Calculated properties

HSE06 run on Rb3GaF6 (Fm-3m) finished: theoretical least direct gap = 8.17 eV